r2SCAN+rVV10 gives a freestanding ZrO2 membrane with (111) faces and 2 cation layers, derived from the polar oIII polymorph (Pca2_1) (polar axis c, 1×2 cell, with 1 × (O²⁻ added on the positive face and O²⁻ taken off on the negative face) per 92 Å² cell, faces named by its polarization as cut) (remark: not checked against measurements; the film left that phase as it relaxed, and what it became depends on the search) an excess normal force per unit width per face along the 7.17 Å cell edge (positive in tension) of 2.92 N/m, a surface excess stress per side of the slab, at right angles to the 7.17 Å cell axis (negative if compressive) of 2.01 N/m and a magnitude of the shear component of the excess stress per face along the 7.17 Å axis of 0.79 N/m.